Simulation summary

Mg3ZrIr4 (Im-3m) was studied in DFT (r2SCAN), where its real part ε_1 of the complex permittivity for 633 nm light equals 4.6 and its imaginary part of the relative permittivity at 633 nm equals 20.